MACE-MPA-0 (machine-learned potential) gives substitutional Cd on the Ca site (CdCa) in CaMg2Au2 (I4/mmm, no. 139) (1/5 substitution) an energy of substitution of 1.6 eV.